Calculated properties

Calculations on FeRuTiHf (P4mm) with PET-OMat-S (machine-learned potential) yield a formation energy of -0.5 eV per atom.